DFT results

1. InGaZnO4 with an amorphous structure, O atom (bonded to 1 In, 1 Ga and 1 Zn; 3.73 Å from the defect) at interstitial H (charge +1; as a hydroxyl; nearest metals Ga at 2.4 Å, Zn at 2.5 Å, Zn at 2.7 Å, Zn at 2.8 Å and Ga at 2.9 Å): r²SCAN (remark: not checked against measurements; a learned potential made the glass; includes a lasting rearrangement of the glass; without the cell's charged background, about 0.2 eV higher per unit of positive charge; with the core hole its sign may differ) initial-state O 1s binding energy relative to the average for oxygen in the defect-free film -0.47 eV, change in the atom's initial-state O 1s binding energy on introducing the defect 0.23 eV